{"compound": "hexagonal La2O3", "space_group": "P-3m1", "system": "Ge on La's site next to interstitial O, charge -1, C1 but nearly Cs symmetry, local vibrational mode: the 3rd highest of 5, mostly of atoms other than the defect's O", "method": "r2SCAN", "remark": "the structure may be metastable in r2SCAN; the structure changed as it relaxed", "fraction of the mode's kinetic energy on one O atom 2.82 Å from the defect O atom": 0.48, "fraction of the mode's kinetic energy on one O atom 2.81 Å from the defect O atom": 0.27, "fraction of the mode's kinetic energy on a Ge atom 1.74 Å from the defect's O atom": 0.15, "fraction of the mode's kinetic energy on one O atom 2.88 Å from the defect O atom": 0.02}
{"compound": "hafnium diboride", "space_group": "P6/mmm, hexagonal", "system": "Ir-for-B substitution (IrB), element-rich limits at μi = μi(pure element) or where a vacancy formation energy reaches zero, other compounds neglected", "method": "optB86b-vdW on r2SCAN geometries", "remark": "not checked against measurements; may not be converged with the cell's size", "defect formation energy of dissolved Ir, Hf-rich chemical potentials, bulk Ir reference [eV]": 3.32, "defect formation energy of dissolved Ir, B-rich chemical potentials, bulk Ir reference [eV]": 4.89}